Calculated properties

zinc blende AlN with Zn on 25% of the cation sites and V on 12.5% of the cation sites (stress-free, one quasi-random Al30Zn12V6N48 cell) was studied in DFT (LDA) (remark: the same calculation in HSE06 missed its lab check), where its calculated band gap (counting any defect levels) equals 0.38 eV.
vacancy-compensated Sr-doped Pca2₁ Hf0.5Zr0.5O2, Sr on 3.12% of cation sites and vacancies on 1.56% of O sites ((111) epitaxial film, -3% biaxial strain, alloy modeled by one Zr16Hf15SrO63 SQS) was studied in r2SCAN+rVV10 (remark: not checked against measurements), where its calculated band gap (counting any defect levels) equals 4.11 eV.
Within DFT-r2SCAN, vacancy-compensated Al-doped Pca2₁ HfO2, Al on 6.25% of cation sites and vacancies on 1.56% of O sites (relaxed lattice parameters and positions (zero stress), one Hf30Al2O63 SQS, no configurational averaging) (remark: not checked against measurements) is found to have a calculated band gap (counting any defect levels) of 4.30 eV.
Within HSE06 on r2SCAN+rVV10 geometries, defect-pyrochlore BaZrO3 (stress-free, space group Fd-3m) (remark: not checked against measurements; the defect-pyrochlore cell's phonons weren't tested) is found to have a calculated band gap of 1.30 eV.
Within DFT-PBEsol, antipolar orthorhombic (Pbca) HfO2 with Si on 12.5% of the cation sites, with the dopants clustered on neighbouring sites (stress-free, Hf28Si4O64 cell) (remark: not checked against measurements) is found to have a calculated band gap (counting any defect levels) of 3.71 eV.
Within HSE06 on r2SCAN+rVV10 geometries, polar orthorhombic (Pca21) Hf0.5Zr0.5O2 with Ga on 3.12% of the cation sites, Sc on 3.12% of the cation sites and compensating vacancies on 1.56% of the O sites (stress-free, one quasi-random Hf15Zr15GaScO63 cell, lowest unconstrained path found for polarization reversal in 32 formula units) is found to have a calculated band gap (at the transition state) of 5.33 eV.
Within HSE06 on r2SCAN+rVV10 geometries, Mg-Hf co-doped wurtzite GaN with 4.17% Mg and 4.17% Hf on the cation sites (stress-free, single Ga44Mg2Hf2N48 special quasirandom structure, lowest-barrier path found without constraints for polarization reversal in 48 formula units) is found to have a calculated band gap (at the transition state) of 3.00 eV.
Within DFT-PBEsol, tetragonal (P42/nmc) HfO2 co-doped with La on 6.25% and Y on 6.25% of the cation sites, with compensating vacancies on 3.12% of the O sites (relaxed lattice parameters and positions (zero stress), one Hf28La2Y2O62 SQS, no configurational averaging) (remark: not checked against measurements; the tetragonal cell is distorted, and is tetragonal only on average) is found to have a calculated band gap (counting any defect levels) of 4.22 eV.
Within HSE06 on r2SCAN+rVV10 geometries, a brookite cell of 16 TiO2 units with zirconium on 1 of its titanium sites (cell and ions fully relaxed at 0 GPa, P1) (remark: not checked against measurements; the brookite cell's phonons weren't tested) is found to have a calculated band gap of 3.94 eV.
Within DFT-PBEsol, monoclinic (P21/c) HfO2 with Eu on 6.25% of the cation sites and compensating vacancies on 1.56% of the O sites (stress-free, one quasi-random Hf30Eu2O63 cell) (remark: not checked against measurements; 4f levels left out) is found to have a calculated band gap (counting any defect levels) of 3.87 eV.
Within r2SCAN+rVV10, Sr-Zr co-doped wurtzite GaN with 8.33% Sr and 8.33% Zr on the cation sites (relaxed lattice parameters and positions (zero stress), one Ga40Sr4Zr4N48 SQS, no configurational averaging) (remark: the same calculation in HSE06 missed its lab check) is found to have a calculated band gap (counting any defect levels) of 1.77 eV.
Within DFT-r2SCAN, gadolinium-doped Al0.67Sc0.33N, hexagonal BN-like polymorph with planarity enforced, 2.08% cation-site doping (relaxed lattice parameters and positions (zero stress), one Al31Sc16GdN48 SQS, no configurational averaging) (remark: the same calculation in HSE06 missed its lab check; 4f levels left out) is found to have a calculated band gap (counting any defect levels) of 1.75 eV.
Al-doped anatase TiO2 with 2 Al substituting for Ti and 1 oxygen vacancy per 16 formula units (single SQS, zero stress, space group P1) was studied in DD-PBE0 on r2SCAN+rVV10 geometries (remark: not checked against measurements), where its calculated band gap equals 3.93 eV.
Within DFT (LDA), Mg+Hf co-substituted Al0.67Sc0.33N in the zinc blende structure (cation site fractions: Mg 8.33%, Hf 8.33%) (relaxed lattice parameters and positions (zero stress), one Al24Sc16Hf4Mg4N48 SQS, no configurational averaging) (remark: the same calculation in HSE06 missed its lab check) is found to have a calculated band gap (counting any defect levels) of 2.08 eV.
Within DFT-r2SCAN, vacancy-compensated Ca-doped Pca2₁ Hf0.5Zr0.5O2, Ca on 3.12% of cation sites and vacancies on 1.56% of O sites ((001) epitaxial film, +1% biaxial strain, alloy modeled by one Zr16Hf15CaO63 SQS) (remark: not checked against measurements) is found to have a calculated band gap (counting any defect levels) of 4.01 eV.
Within HSE06 on r2SCAN+rVV10 geometries, Y,Ga-codoped polar orthorhombic (Pca2_1) ZrO2 with Y on 3.12% and Ga on 3.12% of the cation sites and compensating vacancies on 1.56% of the O sites (stress-free, single Zr30YGaO63 special quasirandom structure, lowest-barrier path found without constraints for polarization reversal in 32 formula units) is found to have a calculated band gap (at the transition state) of 5.31 eV.
Within HSE06 on r2SCAN+rVV10 geometries, tetragonal (P42/nmc) HfO2 with V on 3.12% of the cation sites and N on 1.56% of the anion sites (stress-free, one quasi-random Hf31VO63N cell) (remark: not checked against measurements; the tetragonal cell is distorted, and is tetragonal only on average) is found to have a calculated band gap (counting any defect levels) of 4.08 eV.
Within r2SCAN+rVV10, Zn-Hf co-doped wurtzite Al0.67Sc0.33N with 2.08% Zn and 2.08% Hf on the cation sites (relaxed lattice parameters and positions (zero stress), one Al30Sc16HfZnN48 SQS, no configurational averaging) (remark: the same calculation in HSE06 missed its lab check) is found to have a calculated band gap (counting any defect levels) of 3.49 eV.
Within r2SCAN+rVV10, perovskite SrTiO3 with 1 Ba for Sr in 4 formula units ((001) film at +3% biaxial strain, space group Pmm2) (remark: not checked against measurements; for one orientation of the dopants; its symmetry isn't settled) is found to have a calculated band gap of 2.67 eV.
Within DFT-HSE06, vacancy-compensated Ni-doped Pca2₁ ZrO2, Ni on 9.38% of cation sites and vacancies on 4.69% of O sites (relaxed lattice parameters and positions (zero stress), one Zr29Ni3O61 SQS, no configurational averaging) (remark: not checked against measurements) is found to have a calculated band gap (counting any defect levels) of 4.57 eV.
polar orthorhombic (Pca21) ZrO2 with Er on 12.5% of the cation sites and compensating vacancies on 3.12% of the O sites (stress-free, one quasi-random Zr28Er4O62 cell) was studied in DFT-PBEsol (remark: not checked against measurements; a more distorted form of the stress-free polar phase is lower; 4f levels left out), where its calculated band gap (counting any defect levels) equals 3.43 eV.
polar Pca2₁ HfO2 with cation-site Nb and anion-site N fractions of 12.5% and 6.25% respectively (relaxed lattice parameters and positions (zero stress), one Hf28Nb4O60N4 SQS, no configurational averaging) was studied in DFT-HSE06 (remark: not checked against measurements), where its calculated band gap (counting any defect levels) equals 3.98 eV.
Cd-doped monoclinic HfO2 (P21/c) with Cd on 6.25% of cation sites and charge-compensating vacancies on 3.12% of O sites (relaxed lattice parameters and positions (zero stress), one Hf30Cd2O62 SQS, no configurational averaging) was studied in HSE06 on r2SCAN+rVV10 geometries (remark: not checked against measurements), where its calculated band gap (counting any defect levels) equals 4.76 eV.
Within DFT (LDA), rock salt Al0.83Sc0.17N with compensating vacancies on 2.08% of the cation sites and compensating vacancies on 2.08% of the N sites (relaxed lattice parameters and positions (zero stress), one Al39Sc8N47 SQS, no configurational averaging) (remark: the same calculation in HSE06 missed its lab check) is found to have a calculated band gap (counting any defect levels) of 1.44 eV.